Calculated properties

[r2SCAN meta-GGA] K3Nd(PO4)2 [P21/m, #11]: stiffness coefficient c44 = 11.8 GPa, stiffness coefficient c55 = 31.5 GPa, stiffness coefficient c66 = 24.2 GPa, stiffness coefficient c15 = 2.8 GPa, stiffness coefficient c25 = 4.4 GPa, stiffness coefficient c35 = 2.6 GPa
[r2SCAN+rVV10] La4Sb2PTe [P2/m, #10]: stiffness coefficient c44 = 52.9 GPa, stiffness coefficient c55 = 52.9 GPa, stiffness coefficient c66 = 38.3 GPa, stiffness coefficient c15 = -21.7 GPa, stiffness coefficient c25 = 21.1 GPa, stiffness coefficient c35 = 0.3 GPa
[r2SCAN+rVV10] C6H13NO3 [P-1]: stiffness coefficient c11 = 26.7 GPa, stiffness coefficient c12 = 9.2 GPa, stiffness coefficient c13 = 8.4 GPa, stiffness coefficient c22 = 11.6 GPa, stiffness coefficient c23 = 9.4 GPa, stiffness coefficient c33 = 18.2 GPa
[r2SCAN meta-GGA] La3Ag4Si2 [C2/m, #12]: stiffness coefficient c11 = 105 GPa, stiffness coefficient c12 = 57.5 GPa, stiffness coefficient c13 = 50.6 GPa, stiffness coefficient c22 = 143 GPa, stiffness coefficient c23 = 54.7 GPa, stiffness coefficient c33 = 111 GPa
[r2SCAN+U] LuCoO3 perovskite [Pnma, #62]: stiffness coefficient c44 = 96.3 GPa, stiffness coefficient c55 = 144 GPa, stiffness coefficient c66 = 136 GPa
[r2SCAN meta-GGA] TaP [P-6m2]: stiffness coefficient c11 = 308 GPa, stiffness coefficient c12 = 122 GPa, stiffness coefficient c13 = 161 GPa, stiffness coefficient c33 = 446 GPa, stiffness coefficient c44 = 204 GPa
[r2SCAN meta-GGA] CaPd4Ga8 [I4/mmm]: stiffness coefficient c11 = 187 GPa, stiffness coefficient c12 = 83.7 GPa, stiffness coefficient c13 = 67.7 GPa, stiffness coefficient c33 = 178 GPa, stiffness coefficient c44 = 42.4 GPa, stiffness coefficient c66 = 42.4 GPa
[r2SCAN meta-GGA] ZnMnTiS4 [Imma, #74]: stiffness coefficient c44 = 42.7 GPa, stiffness coefficient c55 = 43.3 GPa, stiffness coefficient c66 = 18.9 GPa
[r2SCAN+rVV10] La6SbSe5 [C2/m]: stiffness coefficient c44 = 59.8 GPa, stiffness coefficient c55 = 59.4 GPa, stiffness coefficient c66 = 39.5 GPa, stiffness coefficient c15 = -28.1 GPa, stiffness coefficient c25 = 28.1 GPa, stiffness coefficient c35 = -0.1 GPa
[r2SCAN meta-GGA] Sr4AgZn3 [Pmm2]: stiffness coefficient c44 = 13.0 GPa, stiffness coefficient c55 = 14.5 GPa, stiffness coefficient c66 = 10.9 GPa
[r2SCAN meta-GGA] NaLa(SO4)2 [P-1, #2]: stiffness coefficient c11 = 163 GPa, stiffness coefficient c12 = 41.8 GPa, stiffness coefficient c13 = 39.8 GPa, stiffness coefficient c22 = 104 GPa, stiffness coefficient c23 = 42.2 GPa, stiffness coefficient c33 = 114 GPa
[r2SCAN meta-GGA] Ca2NiGa2 [C2/m]: stiffness coefficient c11 = 62.0 GPa, stiffness coefficient c12 = 41.5 GPa, stiffness coefficient c13 = 30.6 GPa, stiffness coefficient c22 = 73.3 GPa, stiffness coefficient c23 = 54.9 GPa, stiffness coefficient c33 = 89.5 GPa